hexagonal Y2PtBiSb (P-6m2), start: HSE06 | G0W0 from HSE06 with spin-orbit coupling | energy margin of the topological classification (G0W0): 0.48 eV | signed inversion gap at the G0W0 level (negative when bands are inverted): -0.50 eV | lasting inversion energy E_inv at the G_0W_0 level: -0.48 eV
rhombohedral FeMo3O6 (R3) | r2SCAN+U | incompressibility: 203 GPa
orthorhombic Ba2BeP2 (Ibam) | diffusion Monte Carlo on cohesion (with LDA's fixed nodes) | DMC cohesive energy: 3.79 eV atom⁻¹
Sc2B4O9 (Pc), no spin | r2SCAN | crystallographic density D_x: 3.34 g cm⁻³ | crystal binding energy relative to isolated atoms: 6.79 eV atom⁻¹
monoclinic Mo3As5 (Pm) | r2SCAN+rVV10 | largest site-resolved magnetic moment: 0.36 μ_B | spontaneous magnetization: 0.00 T | spin polarization ratio at the Fermi energy (absolute value): 0.00 % | ferromagnetic stabilization energy relative to the lowest competing magnetic order: -5 meV per magnetic atom
α-PbAlO(BO3) | r2SCAN+U+rVV10 | calculated band-gap energy: 3.2 eV
La3Ni4 (Cmcm) | r2SCAN | volume: 20 Å3/atom
cubic NaYIrH6 (F-43m) | r2SCAN | average H2 desorption energy for complete release: 1.13 eV per molecule | theoretical gravimetric H2 release capacity: 1.95 %
monoclinic BiSc2AlTe5 (Pm) | r2SCAN+rVV10 | crystallographic density D_x: 5.68 g cm⁻³ | E_compound − E_competing phases: 37 meV per atom | crystal binding energy relative to isolated atoms: 3.97 eV atom⁻¹ | DOS at E_F: 0.11 per eV per atom
tetragonal Ag2RhSiSe5 (I4/mmm) | r2SCAN+rVV10 | volume: 24 Å3/atom
Na4Li7Cu3SiTe9 (C2221) | HSEsol | magnetic moment per atom: 0.0 μB/atom
orthorhombic Ir3Pt2P2 (Cmcm) | r2SCAN+rVV10 | volume: 14 Å3/atom
triclinic BaLa3Y2ScHfO12 (P1) | HSE06 | calculated band-gap energy: 5.9 eV
tetragonal LaIrGe (P4/nmm) | r2SCAN+rVV10 | enthalpy of formation: -0.9 eV atom⁻¹
monoclinic La2CuAlO6(21-1) surface (P21/c) | r2SCAN+U | E_vac − E_VBM: 6.1 eV
anti-Ruddlesden–Popper Ba4As2O (I4/mmm) | r2SCAN+rVV10 | crystallographic density D_x: 5.23 g cm⁻³ | E_compound − E_competing phases: -26 meV per atom | crystal binding energy relative to isolated atoms: 4.36 eV atom⁻¹